Task: estimate the r2SCAN+rVV10 result for Sc4SnTe3 [I4/mmm].
Answer: average Bader volume of Sc 12.5 Å^3, average Bader volume of Sn 38.4 Å^3 and average Bader volume of Te 37.8 Å^3

Task: estimate the r2SCAN+U result for Ca2CrRuO6 [P21/c].
Answer: average Bader volume of Ca 11.1 Å^3, average Bader volume of Cr 7.4 Å^3, average Bader volume of Ru 9.7 Å^3 and average Bader volume of O 11.9 Å^3

Task: estimate the r2SCAN+rVV10 result for Sr3Ca4Bi4 [Immm].
Answer: average Bader volume of Sr 24.1 Å^3, average Bader volume of Ca 17.4 Å^3 and average Bader volume of Bi 62.5 Å^3

Q: What does r2SCAN give for Ba8IrPd3 [C222]?
A: The average Bader volume of Ba is 44.6 Å^3, the average Bader volume of Ir is 41.9 Å^3 and the average Bader volume of Pd is 44.9 Å^3.